- Sr2NiReO6 in I4/m: r2SCAN+U computed E_g (with SOC) 0.00 eV
- hexagonal Y-Pd-Pt compound YPdPt4 in #187: r²SCAN computed E_g (with SOC) 0.00 eV
- Y6AuTe3Se2 in C2/m: r2SCAN+rVV10 computed E_g (with SOC) 0.00 eV
- cubic rubidium uranium neptunium oxide Rb4U3NpO12 in #229: r2SCAN+U computed E_g (with SOC) 1.43 eV
- tetragonal Zr-Ta compound Zr8Ta in #139: r²SCAN computed E_g (with SOC) 0.00 eV
- WMo4Rh5 in P4/mmm: r²SCAN computed E_g (with SOC) 0.00 eV
- ScAuZnIn in F-43m: r²SCAN computed E_g (with SOC) 0.00 eV
- CuAgAu3 in C2/m: r²SCAN computed E_g (with SOC) 0.00 eV
- tetragonal Rh-Ir-Pt compound Rh4IrPt4 in #139: r²SCAN computed E_g (with SOC) 0.00 eV
- HfSe5 in Cmcm: HSE computed E_g (with SOC) 0.13 eV
- Cu6MnTaS8 in P-4m2: HSE computed E_g (with SOC) 1.13 eV
- IrCu4Zn5 in P4/mmm: r²SCAN computed E_g (with SOC) 0.00 eV
- tetragonal lanthanum nickel gold arsenide La2Ni3AuAs4 in #115: r²SCAN computed E_g (with SOC) 0.00 eV
- monoclinic Hf-Mn-Pt compound HfMn2Pt8 in #12: r²SCAN computed E_g (with SOC) 0.00 eV
- monoclinic hafnium nickel arsenide Hf3Ni4As4 in #6: HSE computed E_g (with SOC) 0.00 eV
- orthorhombic Pd-Sn compound Pd5Sn in #65: r²SCAN computed E_g (with SOC) 0.00 eV
- tetragonal strontium palladium platinum arsenide Sr2PdPt4As3 in #115: r²SCAN computed E_g (with SOC) 0.00 eV
- cubic calcium rhodium antimonide CaRh4Sb12 in #204: r²SCAN computed E_g (with SOC) 0.00 eV
- monoclinic Pd-Pt-Zn compound Pd2Pt5Zn2 in #12: r²SCAN computed E_g (with SOC) 0.00 eV
- monoclinic Zr-Ti-Ir compound ZrTi4Ir in #12: r²SCAN computed E_g (with SOC) 0.00 eV
- triclinic potassium neptunium zirconium telluride K3NpZr2Te6 in #2: r2SCAN+rVV10 computed E_g (with SOC) 0.00 eV
- Mn4Ir7Ge6 in Im-3m: r²SCAN computed E_g (with SOC) 0.00 eV
- Ba2MgRh4Sb3 in P-4m2: r²SCAN computed E_g (with SOC) 0.00 eV
- tetragonal Mg-Hf-Ni compound MgHf2Ni9 in #123: r²SCAN computed E_g (with SOC) 0.00 eV
- cubic Hf-Cu-Ag compound HfCu2Ag in #225: r²SCAN computed E_g (with SOC) 0.00 eV
- orthorhombic cesium chromium plutonium oxide CsCrPuO6 in #74: r²SCAN computed E_g (with SOC) 0.00 eV
- trigonal Y3AsTe2 in #164: r2SCAN+rVV10 computed E_g (with SOC) 0.00 eV
- Sr5PtIn2 in Pbam: r²SCAN computed E_g (with SOC) 0.00 eV
- YPt2Ga3 in C2/m: r²SCAN computed E_g (with SOC) 0.00 eV
- orthorhombic lanthanum indium gallium telluride La2InGaTe5 in #36: HSE computed E_g (with SOC) 0.00 eV
- BaSbBr in P21/m: HSE computed E_g (with SOC) 0.15 eV
- hexagonal Pu-Ag-Sn compound PuAgSn in #194: r²SCAN computed E_g (with SOC) 0.00 eV